Simulation summary

formula & space group & theory & result \\
\hline
CaCuAl₃ & Pnma, orthorhombic & r2SCAN meta-GGA & shortest Cu–Al bond length 2.43 Å; shortest Ca–Cu bond length 3.02 Å \\
Ga₈As₇N & F4̄3m, cubic & r2SCAN meta-GGA & shortest Ga–N bond length 2.12 Å; shortest Ga–As bond length 2.39 Å \\